{"formula": "manganese fluorotitanate (MnTiF6)", "sg": "Fm-3m", "xc": "hybrid DFT (HSE06)", "a-axis lattice constant [Å]": 7.953, "crystallographic density D_x [g cm⁻³]": 2.862, "avg. NN distance r_NN [Å]": 1.896, "d_min(Ti–first shell) [Å]": 1.865, "maximum first-shell Ti–neighbour separation r_max [Å]": 1.865, "expt.": "MnTiF6 (VF3 type, R-3c): density = 3.09 g/cm³ (powder, X-ray density)"}